Calculated properties

[diffusion Monte Carlo on cohesion (with LDA's fixed nodes, against r2SCAN)] Si2B11P in Cm: diffusion Monte Carlo correction to the cohesive energy = -0.13 eV/atom
[DFT-r2SCAN] CuHf2O5 in P21: total magnetic moment per atom = 0.0 Bohr magnetons per atom
[DFT-HSE06] ZrI2Br in C2/m: calculated band gap = 1.1 eV
[DFT-r2SCAN] La3NiO4 in Cmmm: ρ_calc = 5.44 g/cm³, E_hull (compound itself excluded from the hull) = 215 meV atom⁻¹, crystal binding energy relative to isolated atoms = 6.37 eV/atom, Fermi-level density of states = 0.12 per eV per atom